Simulation summary

According to HSE06 hybrid DFT, the indium aluminum gallium sulfide In2AlGaS4 in I-42m, No. 121 has a bulk modulus of 37 GPa. At the MACE-MPA-0 (machine-learned potential) level, La4Pt4SbP3 in Imm2, No. 44 shows a bulk modulus of 101 GPa.